First-principles data

Q: What does LDA give for SrCaZr2Nb4O16 in C2 (remark: doubtful: it includes the strain energy of another functional's geometry)?
A: The ΔE_mix vs. C2 CaZrNb2O8 and C2 SrZrNb2O8 is 1.331 meV atom⁻¹.